Calculated properties

A surface Ti atom (bonded to 5 O, and to O of the adsorbate; 0.7 Å below the adsorbate-free surface's top heavy atom) beside intact adsorbed hexafluoroacetylacetone (enol) on clean anatase TiO<sub>2</sub>(101) (θ = 0.86 nm⁻²) was studied in HSE06 ΔSCF on r2SCAN+rVV10 geometries (remark: its lab check passed, but had no case like this; its calibration, in a metal, may not carry over; at best metastable, as a reacted form is lower; less sure, as electrons probably drifted into a level that the hole pulls down; less sure for a transition metal in a compound), where its binding energy E<sub>b</sub> of the titanium 2p3/2 level with respect to the vacuum level of the surface without adsorbates (calibrated to one measured line) equals 463.65 eV.